{"compound": "fluorinated w-ZnO(101̄0), 11.9 F nm⁻²", "system": "surface Zn atom (bonded to 2 F and O, and to I of the adsorbate; 1.3 Å below the adsorbate-free surface's top heavy atom) beside reacted SiH2I2 (split into FH2ISi (with F from the slab, with no bond to the surface) and I (on Zn)), surface coverage 0.75 nm⁻²", "method": "HSE06 ΔSCF on r2SCAN+rVV10 geometries", "remark": "its lab check passed, but had no case like this; the surface is metastable, as it has a lower form; other products may be lower", "EB(Zn 2p3/2) − EB(substrate Zn 2p3/2) [eV]": 0.71}